First-principles data

With LAK on r²SCAN geometries, we obtain for a Zn atom (bonded to 5 O; 3.97 Å from the defect) at an O vacancy (charge +2; the missing O was bonded to 1 Ga and 2 Zn; nearest metals Zn at 2.4 Å, Zn at 2.5 Å, Ga at 2.7 Å, In at 2.9 Å and Ga at 3.4 Å) in amorphous indium gallium zinc oxide with an atomic ratio of In:Ga:Zn = 5:1:3 (remark: such values missed their lab check; a learned potential made the glass) a ⁶⁷Zn quadrupolar coupling constant C_Q of 20.9 MHz. Calculations on the gas-phase reaction e + Si(CF3) → Si⁺ + CF3 + 2e with r²SCAN-D4//ωB97X-D3(BJ) (remark: not checked against measurements) yield a thermochemical threshold Eth(0 K) of 10.95 eV. Calculations on the (V_O + Si_In) complex in bixbyite indium sesquioxide (charge +3, on the In site with 6 O at 2.13 to 2.23 Å, atom: In with 5 O at 2.10 to 2.25 Å, 2.3 Å from the defect) with r²SCAN yield an In Bader charge q (ground state) of 1.87 e and a defect-induced change in the Bader charge on indium of -0.07 e. With B2GP-PLYP-D3(BJ)//ωB97X-D3(BJ), we obtain for gaseous CaO (name: calcium monoxide) (remark: not checked against measurements) an ionisation energy (vertical) of 6.92 eV, an IP_ad of 6.70 eV, a vertical EA of 0.76 eV, an adiabatic electron affinity EA_ad of 0.89 eV and a vertical electron detachment energy of the anion of 0.85 eV. With ωB97M-V/SMD//B3LYP-D4, we obtain for F⁻-induced Ge–Si bond scission in the SiGe model cluster GeH(SiH3)F-SiH3 in water (3 further explicit waters, etchant at 1 mol/L, associative path) (remark: this method missed its lab check) a Gibbs free energy of the reactant complex relative to the separated reactants at 25 °C of 23.6 kJ/mol, an activation free energy from the separated reactants to the first transition state (Ge–F bond formation) at 25 °C of 28.6 kJ/mol, a Gibbs energy change from the separated reactants to the first intermediate (adduct) at 25 °C of 10.9 kJ/mol, a free energy of intermediate 2, with the bond cleaved and a new group on the centre, relative to the isolated reactants at 25 °C of 137.6 kJ/mol, a free energy of the third activated complex (H transfer) relative to the sum of the individual reactant free energies at 25 °C of 143.3 kJ/mol and a product-complex free energy at 25 °C, referenced to the free reactants of -4.1 kJ/mol. Calculations on a Ga atom (neighbours O at 1.82, 1.86, 1.92, 1.99 and 2.21 Å; nearest metal Ga at 3.09 Å; 4.5 Å from the defect) at an O vacancy (charge +1; the missing O was bonded to 3 Ga; nearest metals Ga at 1.8 Å, Ga at 1.8 Å, Ga at 2.8 Å, Ga at 3.1 Å and Ga at 3.6 Å) in a-Ga2O3 with LAK on r²SCAN geometries (remark: not checked against measurements; a learned potential made the glass; the isotropic part lacks core polarization; this form is never the stable one in HSE06) yield a ⁶⁹Ga isotropic hyperfine coupling constant of 78.5 MHz, a principal ⁶⁹Ga hyperfine coupling constant of smallest magnitude of 75.6 MHz, a ⁶⁹Ga hyperfine principal value (intermediate in magnitude) of 75.8 MHz and a largest-magnitude ⁶⁹Ga A-tensor principal component of 84.1 MHz. With r²SCAN, we obtain for Gd-doped, O-deficient tetragonal HfO2 (P42/nmc) with Gd on 6.25% of cation sites and compensating vacancies on 1.56% of O sites (clamped to the polar phase's (111) plane at 0% biaxial strain, in its own lowest orientation, one quasi-random Hf30Gd2O63 cell) (remark: not checked against measurements; the tetragonal cell is distorted, and is tetragonal only on average; 4f levels left out) a calculated bandgap energy (counting any defect levels) of 4.85 eV. Calculations on the homogeneous gas-phase protolytic reaction between ZrF4 and HCOOH producing Zr(HCOO)F3 and HF with transition-state theory with Eckart tunneling on ωB97M-V//ωB97X-D3(BJ) (remark: this method missed its lab check on rates; overstated, as the saddle lies below the reactants) yield a log10(k∞/k_coll) at 100 °C of -3.4, a log10(k∞/k_coll) at 200 °C of -3.6, a log10(k∞/k_coll) at 300 °C of -3.8 and a log10(k∞/k_coll) at 400 °C of -3.9.